Formula  Symmetry  Functional  Remark  Result
Pt8Zr  I4/mmm, #139  DFT-r2SCAN  -  calculated band gap 0.00 eV
BiCa3N  P6_3/mmc, #194  r2SCAN+rVV10  -  bulk modulus 52 GPa
palmierite-type V2Sr3O8  -  r2SCANh  without LO-TO splitting  top optical phonon 917 cm-1
Cu3SrSi2  C2/m, #12  DFT-r2SCAN  -  density 5.55 g/cm³; energy above competing phases 54 meV/atom; cohesive energy 4.08 eV/atom; states at Fermi level 0.40 per eV per atom